Sc5ZrAl6 (space group Immm) | r2SCAN | L* (CIELAB colour): 82 | CIELAB a*: -1 | CIELAB b*: 3 | colour coordinate C* (CIELAB): 3
Y2AuZn5 (space group Cmcm) | r2SCAN | L* (CIELAB colour): 83 | CIELAB a*: 3 | CIELAB b*: 10 | colour coordinate C* (CIELAB): 10
TaNb4W4 (space group I4/mmm) | r2SCAN | L* (CIELAB colour): 80 | CIELAB a*: 1 | CIELAB b*: 2 | colour coordinate C* (CIELAB): 2
HfCo3Si2 (space group P6/mmm) | r2SCAN | L* (CIELAB colour): 76 | CIELAB a*: 1 | CIELAB b*: -1 | colour coordinate C* (CIELAB): 2